Simulation summary

## wolframite-type InVO₄, oxygen-site bromine (2-fold site), 1 out of 16
WC results
remark: doubtful
calculated widest band gap in the vicinity of the Fermi level: 1.638 eV

## Sc3Co2Pd (space group P4/mmm)
DFT (PBEsol) results
net magnetic moment μ: 0.08 μB per atom

## W6P5N (space group P-62m)
rSCAN results
remark: doubtful: it includes the strain energy of another functional's geometry
formation enthalpy: -0.28 eV per atom

## C54-TiSi₂, titanium-site calcium, 1 out of 12
DFT (PBEsol) results
substitutional energy: 3.48 eV

## In3Al5PAs7 (space group Cm), neutral Al-on-As antisite (site 7 of 7), 48-atom cell
r2SCAN+D3(BJ)-ATM results
remark: doubtful: the moment doesn't fit the electron count, so bands are partly filled on this k-mesh
net magnetic moment of the simulation cell (spin only): 1.778 μB
highest spin moment of any atom: 0.320 μB

## tetragonal RbNbAsO₅Cl(100) surface (space group P4/nmm, no. 129), 13.4 Å thick film
DFT (PBEsol) results
surface energy: 0.40 J/m^2

## tetragonal HfTiCu₃(100) surface (space group P4/nmm, no. 129), 4.8 Å thick film
DFT (PBEsol) results
electronic DOS in a window of about ±0.2 eV centered on the Fermi energy: 1.007 states/eV per atom

## NaCl-type KBr(001) surface, 16.4 Å thick film
HSE06 hybrid DFT results
surface energy: 0.11 J/m^2

## monoclinic CsRbPuO₂Br₄ (space group Cm, no. 8)
MACE-MPA-0 (machine-learned potential) results
volume: 36.7 A^3/atom

## Ge2SSe3 (space group Cm), As substituting for Se (site 3 of 3), 16.7% As
HLE17 results
net magnetic moment of the simulation cell (spin only): 0.997 μB
highest spin moment of any atom: 0.482 μB

## rhombohedral Zr₃TiS₈ (space group R3̄m, no. 166)
HSE06+D3 results
calculated VBM–CBM gap: 1.34 eV

## Ga3SiCP3 (space group Pm)
B3LYP results
calculated VBM–CBM gap: 1.43 eV

## Zr3TiN4 (space group Cmmm), neutral N vacancy (next to 1 Ti and 5 Zr), 32-atom cell, from the pure elements
r2SCAN+SOC results
ΔEf: 3.47 eV

## Co3PtNi2 (space group I41/amd)
SOGGA results
net magnetic moment μ: 1.14 μB per atom

## rhombohedral BaLa₂Co (space group R3m, no. 160), cobalt-site gold, 1 out of 7
r2SCAN meta-GGA results
electronic DOS in a window of about ±0.4 eV centered on the Fermi energy: 1.125 states/eV per atom

## TiPtSTe3 (space group P3m1)
r2SCAN+D3(BJ) results
electronic DOS in a window of about ±0.4 eV centered on the Fermi energy: 0.530 states/eV per atom
spin polarization P close to the Fermi level: 27.93 %
highest spin moment of any atom: 0.216 μB

## MgNb2S4 (space group Pnnm)
r2SCAN0 results
calculated widest band gap in the vicinity of the Fermi level: 1.668 eV
calculated E_gap (HOMO-LUMO): 1.668 eV

## tetragonal Hf₂TiGe₂(101) surface (space group P4/mbm, no. 127), 9.8 Å thick film
DFT (PBEsol) results
work function Φ: 3.86 eV

## monoclinic NbW₃S₇Se (space group Cm, no. 8), sulfur-site arsenic (site 4 of 7), 1 out of 14
r2SCAN+D3(BJ) results
substitutional energy: 2.31 eV

## tetragonal La₃Pd₂Si₂N₃(100) surface (space group I4/mmm, no. 139), 7.7 Å thick film
r2SCAN meta-GGA results
surface energy: 1.22 J/m^2

## monoclinic NiGeP₃ (space group Cc, no. 9)
DFT (PBEsol) results
electronic DOS in a window of about ±0.4 eV centered on the Fermi energy: 0.297 states/eV per atom

## hexagonal Ti₂InN(101̄0) surface (space group P6₃/mmc, no. 194), 5.3 Å thick film
HSE06 hybrid DFT results
electronic DOS in a window of about ±0.2 eV centered on the Fermi energy: 0.565 states/eV per atom

## tetragonal Sc₆Al₂CN (space group I4/mmm, no. 139), aluminum-site germanium, 1 out of 6
DFT-LDA results
electronic DOS in a window of about ±0.4 eV centered on the Fermi energy: 0.387 states/eV per atom

## tetragonal Mn₃RuIn₄Sn₄ (space group P4, no. 75)
r2SCAN meta-GGA results
remark: doubtful: it includes the strain energy of another functional's geometry
E_mix (ref. RuInSn and MnInSn, both P4/mbm): -41.94 meV per atom